Ca$_{4}$ZnO$_{5}$(110) [I4/m], 21.1 Å film by PBE -> surface formation energy 1.06 J m-2
SrAlSi(11$\bar{2}$0) [P$\bar{6}$m2], 6.4 Å film by WC (remark: doubtful: it includes the strain energy of another functional's geometry) -> surface formation energy 1.01 J m-2